| Compound | Symmetry | System | Theory | Remark | Result |
|---|---|---|---|---|---|
| TiSb2O5 | C2/c | - | r2SCAN+rVV10 | - | B<sub>0</sub> 44 GPa |
| PdPt<sub>4</sub>S<sub>5</sub> | P4<sub>2</sub>/m | (122) surface plane | DFT (r2SCAN) | may be polar | surface energy γ 1.12 J/m2 |
| LiVS2 | P31m | - | hybrid DFT (HSE06) | - | calculated minimum direct band gap 1.29 eV |
| GaAl<sub>2</sub>As<sub>3</sub> | I-4m2 | - | r2SCAN+rVV10 | - | shear modulus 46 GPa; elastic modulus (E) 114 GPa |
| Ac<sub>3</sub>Os | P6<sub>3</sub>22 | - | DFT (r2SCAN) | - | theoretical density 9.02 g/cm3; formation energy ΔE<sub>cp</sub> relative to the most competing phases 20 meV atom⁻¹; crystal binding energy relative to isolated atoms 4.73 eV/atom; DOS at E<sub>F</sub> 0.84 per eV per atom |
| double perovskite Ba2MgUO6 | - | - | hybrid DFT (HSE06) | - | calculated minimum direct band gap 3.95 eV |
| PtTe | P-3m1 | - | r2SCAN+D4 | - | enthalpy of formation -0.36 eV/atom |
| Si3F10 | P-1 | - | r2SCAN with independent particles and HSE06's gap, at 589 nm | - | Δn at 589 nm (for hν < direct E<sub>g</sub>) 0.340; real part of the refractive index at 589 nm (provided the direct gap exceeds the photon energy) 1.43 |
| ScSnSe<sub>3</sub> | P-31m | - | r2SCAN+rVV10 | - | theoretical density 4.92 g/cm3; formation energy ΔE<sub>cp</sub> relative to the most competing phases 144 meV atom⁻¹; crystal binding energy relative to isolated atoms 4.23 eV/atom |
| VMn<sub>2</sub>Co<sub>3</sub>Ge<sub>2</sub>Si | Amm2 | - | phonons alone in PBEsol, with the spins held in order, at 300 K | relaxed again to an a axis 7% shorter than its try's | phonon contribution to the electrical resistivity at 300 K 135.38 μΩ·cm; phonon-limited electron MFP at 300 K 4.1 nm |
| L21 Ni<sub>2</sub>ZrAl | - | (221) surface plane, spin polarisation off | DFT (r2SCAN) | - | work function φ 3.60 eV |
| CuAlSi2As4 | I-4 | - | DD-RSH-CAM with spin-orbit coupling | - | calculated smallest vertical gap relative to the band gap E<sub>g</sub>, both from DD-RSH-CAM 0.00 eV |
| Sc<sub>2</sub>VC<sub>2</sub>N | P6<sub>3</sub>/mmc | - | DFT (r2SCAN) | - | magnetization M 0.00 μB per atom |
| La<sub>3</sub>Mo<sub>2</sub>O<sub>10</sub> | P1 | - | r2SCAN+U | - | calculated bandgap energy 1.18 eV |
| Sr<sub>4</sub>La<sub>4</sub>Al<sub>6</sub>WSiO<sub>24</sub> | Cmmm | - | DFT (r2SCAN) | - | magnetization M 0.00 μB per atom |
| AgNi2PdO4 | C2/m | - | DFT (r2SCAN) | - | atomic volume 11.0 Å³ per atom |
| TlCuO | C2/c | temperature: 300 | Boltzmann equation in PET-MAD, on a structure that the potential relaxed and DFT didn't | - | MLIP-BTE fraction of phonon thermal conductivity arising from intermode tunneling at 300 K 27.28 %; relative contribution of four-phonon processes to the scattering of heat-carrying modes at 300 K, from the Boltzmann transport equation with a machine-learned potential 21.4 %; phonon mean-free-path at a normalised accumulated thermal conductivity of 0.5 at 300 K (Peierls–Boltzmann equation, ML interatomic potential) 3.4 nm; 300 K lattice thermal conductivity (LTC) along a from the Peierls–Boltzmann equation using a machine-learned potential 0.51 W/m·K; lattice contribution to the thermal conductivity along b at 300 K (Boltzmann transport, ML interatomic potential) 0.36 W/m·K; phonon thermal conductivity along the c axis at 300 K from the BTE with an ML potential 0.88 W/m·K |
| LaBeB<sub>3</sub>O<sub>7</sub> | Pc | temperature: 300 | Boltzmann equation in PET-MAD, on a structure that the potential relaxed and DFT didn't | - | average κ<sub>L</sub> at 300 K (MLIP, BTE) 9.49 W/m·K; lattice contribution to the thermal conductivity at 300 K, maximum over all directions (Boltzmann transport, machine-learnt potential) 11.02 W/m·K; phonon thermal conductivity κ<sub>ph</sub> in the direction where it is lowest, from the Boltzmann equation with an ML potential at 300 K 7.48 W/m·K; anisotropy factor κ<sub>lat</sub>(max)/κ<sub>lat</sub>(min) at T = 300 K from the BTE with MLIP force constants 1.47; orientation-averaged phonon thermal conductivity at 300 K excluding phonon-isotope scattering (BTE with MLIP force constants) 9.57 W/m·K; average phonon broadening relative to mode frequency at 300 K from the BTE with a machine-learning force field 0.79 % |
| ScTi3N3 | Pm-3m | - | DFT (r2SCAN) | - | magnetization M 0.16 μB per atom |
| Co<sub>2</sub>Be<sub>9</sub>B | R3m | - | isotropic Eliashberg theory in r2SCAN | - | superconducting critical temperature T<sub>c</sub> (isotropic Migdal–Eliashberg, r2SCAN) 0.0 K |
| Zr<sub>3</sub>GeO | Cmcm | - | DFT (r2SCAN) | - | second-highest principal plasma energy divided by the highest 0.89; solar absorptivity of a planar surface 45 %; light transmittance τ<sub>v</sub> of a layer of thickness 10 nm under daylight illumination 24 %; plasmonic FOM (−Re ε/Im ε) at 633 nm 0.00; reflectance at 633 nm 50 %; polarization-dependent reflectance difference (633 nm) 7 points |
| LiAlW<sub>2</sub>Si<sub>3</sub>N<sub>8</sub> | P2<sub>1</sub>/m | - | DFT (r2SCAN) | - | magnetization M 0.00 μB per atom |
| Li2CdSi | F-43m | - | r2SCAN+rVV10 | - | atomic volume 15.8 Å³ per atom |
| MgCd<sub>2</sub>ZnO<sub>4</sub> | Imma | - | strained cells' stresses (r2SCAN) | - | longitudinal modulus M passed to AMSET 247 GPa |